First-principles data

1. amorphous HfO2 with 6.7×10¹⁴ OH/cm², reaction MoOCl4 → MoOCl3* + Cl*, 1.19 nm² cell: rev-vdW-DF2//r2SCAN+rVV10 (remark: not checked against measurements; one patch of a glass that a learned potential made; other bonds change too) ΔE_rxn (separated reactants → adsorbed products, surface annealed) -2.01 eV
2. amorphous WO3 slab with 4.1 OH per nm², standing in for the native oxide on W, on which O-H* + MoCl5 → O-MoCl4* + HCl has taken place, reaction MoCl4* + H2 → MoHCl3* + HCl, 1.46 nm² cell: r2SCAN+rVV10 (remark: not checked against measurements; one patch of a glass that a learned potential made; the precursor's own reaction is doubtful) activation barrier relative to the adsorbed state 0.96 eV, transition-state level, with the zero of energy at the separated reactants 0.93 eV, reaction energy to the adsorbed products, relative to the separated reactants 0.77 eV, energy of the separated products relative to the separated reactants 0.92 eV, desorption energy of the gaseous by-product 0.15 eV